Calculated properties

HSE gives NpNi2Pb2 [I4/mmm, No. 139] a calculated E_g of 0.00 eV.